Simulation summary

crystal; theory; remark; migration barrier of the pair of substitutional Hf and a vacancy on Ru sites (along [4-510]) [eV]; migration barrier of the Hf interstitial or interstitialcy (along [4-510]) [eV]
Hf diffusion along the Σ7 (21-30)[0001] symmetric tilt grain boundary in hcp Ru; DFT-PBEsol; the same calculation in r2SCAN missed its lab check; 3.97; 4.96